First-principles data

Al-terminated γ-TiAl(110) surface with one topmost-layer Al atom replaced by Sb, 4-atom cell indexing | BEEF-vdW on rescaled rev-vdW-DF2 geometries (remark: the same calculation in rev-vdW-DF2 missed its lab check on pure metals) | ΔE_sub (Sb from SbH₃(g) − 3/2 H₂(g), Al to Al(s)) -2.20 eV | ΔE_seg (this site minus the equivalent site at 5.5 Å depth) -1.27 eV